Simulation summary

At the DFT-r2SCAN level, orthorhombic MnNiGe (space group Pnma) shows a stabilisation energy of spiral magnetic order with respect to the lowest-energy collinear order of 0.0 meV per magnetic atom, a spin-spiral rotation angle per unit length of 0 ° per nm, a deviation from collinearity of the nearest mutually rotated spins in the spin spiral of 0.00 ° and a fractional lowering of the spin-twist energy by competing exchange of 100 %.